First-principles data

1. Mo2O12P3 (P-1): r2SCAN+U volume dependence of the magnetic moment, ∂ln m/∂ln V 0.01, hydrostatic bulk modulus 57.6 GPa